Within Boltzmann equation in r²SCAN+U, MoBO4 (space group I41/amd) (temperature: 300) (remark: without scattering by spins) is found to have a mean phonon thermal conductivity κ$_{ph}$ at room temperature calculated using r2SCAN with a Hubbard U correction of 41.1 W/(m·K), a lattice thermal conductivity along the least conductive direction at room temperature (BTE, r2SCAN+U) of 33.19 W/(m·K) and a ratio of maximum to minimum directional lattice thermal conductivity at room temperature from the Boltzmann transport equation with r2SCAN+U of 1.72.
Within r2SCAN, BaBiCuSe3 (space group Pnma) is found to have a ΔH$_{f}$ of -1.03 eV atom⁻¹.
Within r²SCAN+U, SmMoO$_{3}$ (space group R-3, #148) is found to have a mean atomic volume of 13.9 Å3/atom.
Within r2SCAN, the (010) surface of Tl2Ag2HgZn3As4Se12 (space group P1) is found to have a surface energy σ of 0.22 J/m².
Within HSE06, CaMnSiS$_{4}$ (space group Ama2, #40) is found to have a computed min. direct gap of 3.61 eV.
The (100) surface of Li$_{4}$Mg$_{4}$Pt$_{2}$Au$_{2}$In$_{3}$Al (space group Cmm2, #35) was studied in r2SCAN, where its surface energy σ equals 0.99 J/m².
Ga3N2O2F11 (space group P21/c) was studied in HSE06, where its computed min. direct gap equals 5.35 eV.
Within Boltzmann equation in r²SCAN+rVV10, In$_{2}$TeSe$_{4}$ (space group I4/m, #87) is found to have a fraction of the phonon thermal conductivity carried by interband tunneling at room temperature (r2SCAN BTE) of 2.39 %, a ratio of maximum to minimum directional lattice thermal conductivity at room temperature from the Boltzmann transport equation with the r2SCAN functional of 1.35, a lattice contribution to the thermal conductivity along the least conducting axis at room temperature, calculated by solving the BTE with the r²SCAN functional of 2.93 W/(m·K), a ⟨Γ/ω⟩ (phonon BTE, r2SCAN, 300 K) of 1.90 % and a direction-averaged lattice thermal conductivity κ$_{L}$ at room temperature from dispersion-corrected r2SCAN of 3.3 W/(m·K).
Within r²SCAN+rVV10, CsRbMgGeTe$_{4}$ (space group I-4, #82) is found to have a net magnetization of 0.00 Bohr magnetons per atom.
Within r2SCAN, Be$_{2}$GaF$_{7}$ (space group R-3, #148) is found to have a modulus of elasticity in shear of 27 GPa and a Young's modulus of 61 GPa.
Ta$_{3}$NbB$_{4}$O$_{16}$ (space group P-4m2, #115) (temperature: 300, grain: 20) was studied in Boltzmann equation in PET-MAD, on a structure that the potential relaxed and DFT didn't, where its ratio of coherences' conductivity κ$_{C}$ to total lattice thermal conductivity at room temperature (Boltzmann equation, machine-learned force field) equals 1.50 %, its Γ$_{4ph}$/Γ$_{total}$ of heat-carrying modes (300 K, BTE, ML potential) equals 2.7 %, its mean free path above which phonons carry half of the heat at room temperature (Boltzmann transport, machine-learned potential) equals 127.8 nm, its lattice thermal conductivity along the a axis at room temperature from the Boltzmann transport equation with a machine learning interatomic potential equals 30.50 W/(m·K), its lattice thermal conductivity along the b axis at room temperature from the Boltzmann transport equation with a machine-learning potential equals 30.50 W/(m·K) and its κ$_{ph}$ ∥ c (300 K, BTE, ML potential) equals 35.01 W/(m·K).
Within HSE06 with independent particles, at long wavelengths, LuBi$_{3}$O$_{6}$ (space group P2$_{1}$/c, #14) (wavelength: 193) is found to have a n(0) (HSE06, IPA) of 2.32 and a static birefringence Δn (HSE06, IPA) of 0.038.
ZnSiSbAs (space group Cc, #9) was studied in HSE06, where its computed band gap equals 1.45 eV.
SnSiAs$_{2}$ (space group P3m1, #156) (carriers: holes) was studied in HSE06 with spin-orbit coupling where it matters, at 300 K, where its hole density-of-states effective mass (HSE06) equals 0.40 m0.
Within HSE06, Nb2SiTe4 (space group P21/c) is found to have a computed min. direct gap of 0.67 eV.
Within r2SCAN, TaNbN$_{2}$ (space group P-6m2, #187) is found to have a density of 11.58 g/cm3, a formation energy with respect to competing phases of 15 meV per atom, an energy of cohesion of 7.30 eV atom⁻¹ and a D(E$_{F}$) of 0.04 per eV per atom.